r2SCAN meta-GGA predicts that Cd on the Al site (7-fold site) in SrZn2Al5 (Immm) (sublattice concentration 1/20) has an energy of substitution of 0.01 eV.
HSE06 hybrid DFT gives Au substituting for Ag in Ag2HgSe2 (P-1) (1 in 14) (remark: doubtful: it includes the strain energy of another functional's geometry) an energy of substitution of 0.04 eV.
HSE06 hybrid DFT gives Ag on the Ni site (11-fold site) in Ni5Si2 (P2/m) (sublattice concentration 1/20) an energy of substitution of 1.41 eV.
r²SCAN+SOC gives Ga on the Sn site (6-fold site) in YV6Sn6 (P6/mmm) (sublattice concentration 1/18) an energy of substitution of -0.14 eV.
HSE06 hybrid DFT predicts that Si on the Ge site in Ca3PdAl3Ge2 (P31m) (sublattice concentration 1/6) has an energy of substitution of 0.35 eV.
PET-MAD-S 1.6 (machine-learned potential) gives Nb on the Ta site in ZrTa4 (I4/m) (sublattice concentration 1/20) an energy of substitution of -0.06 eV.
r²SCAN+D3(BJ) predicts that S on the Cl site in a sheet of SbSeCl (sublattice concentration 1/12) has an energy of substitution of 1.58 eV.
HSE06 hybrid DFT predicts that Ni on the Pd site (next to 3 Ag, 6 Pd and 5 Sc) in Sc3Pd4Ag (R-3m) (sublattice concentration 1/16) has an energy of substitution of 1.13 eV.